Simulation summary

Calculations on a Ti–Ge defect pair (TiGa–GeGa) in beta-Ga2O3 (charge +1, spin 1/2, on the Ga site with 4 O at a mean 1.84 Å and the Ga site with 6 O at a mean 2.00 Å, about C1 symmetry, nucleus: Ga with 6 O at 1.93 to 2.07 Å, 3.05 Å from the atom with the most spin) with DFT-HSE06 (remark: rough, as it's sensitive to the k-mesh; the isotropic part lacks core polarization) yield a principal value of A(⁶⁹Ga) closest to zero of 121 MHz, a gallium-69 hyperfine parameter along the principal axis of second-strongest coupling of 122 MHz and a ⁶⁹Ga principal hyperfine coupling constant (largest in magnitude) of 126 MHz.
Calculations on Ga-site Mn (MnGa) in zinc-blende GaP (space group F-43m) (charge 0, spin 2, about C3v symmetry, nucleus: Ga with 4 P at 2.36 to 2.37 Å, 3.86 Å from the atom with the most spin, mean of 3 alike) with DFT-HSE06 (remark: the isotropic part lacks core polarization) yield a principal value of A(⁶⁹Ga) closest to zero of 20.2 MHz, a gallium-69 hyperfine parameter along the principal axis of second-strongest coupling of 20.4 MHz and a ⁶⁹Ga principal hyperfine coupling constant (largest in magnitude) of 22.4 MHz.
Calculations on a Li–Li defect pair (Li_i–Li_Ga) in α-GaN (charge 0, spin 1/2, about Cs symmetry, nucleus: Ga with 4 N at 1.94 to 1.95 Å, 4.37 Å from the atom with the most spin, mean of 2 alike) with DFT-HSE06 (remark: the isotropic part lacks core polarization) yield a principal value of A(⁶⁹Ga) closest to zero of -6.75 MHz, a gallium-69 hyperfine parameter along the principal axis of second-strongest coupling of -9.43 MHz and a ⁶⁹Ga principal hyperfine coupling constant (largest in magnitude) of -9.77 MHz.
With DFT-HSE06, we obtain for Ga-site Au (AuGa) in zinc-blende GaAs (space group F-43m) (charge 0, spin 1, about C3v symmetry, nucleus: Ga with 4 As at 2.43 to 2.46 Å, 3.97 Å from the atom with the most spin, mean of 3 alike) (remark: the ground state is unsure; sensitive to the k-mesh; rough, as it's sensitive to the k-mesh; the isotropic part lacks core polarization) a principal value of A(⁶⁹Ga) closest to zero of 8.72 MHz, a gallium-69 hyperfine parameter along the principal axis of second-strongest coupling of 8.85 MHz and a ⁶⁹Ga principal hyperfine coupling constant (largest in magnitude) of 15.9 MHz.
Calculations on a Mg–Li defect pair (MgZn–LiZn) in InGaZnO4 (space group P2/m) (Ga and Zn ordered in rows, charge 0, spin 1/2, about C1 symmetry, nucleus: Ga with 4 O at 1.84 to 1.88 Å, 2.65 Å from the atom with the most spin) with DFT-HSE06 (remark: the isotropic part lacks core polarization) yield a principal value of A(⁶⁹Ga) closest to zero of -31.8 MHz, a gallium-69 hyperfine parameter along the principal axis of second-strongest coupling of -32.2 MHz and a ⁶⁹Ga principal hyperfine coupling constant (largest in magnitude) of -33.0 MHz.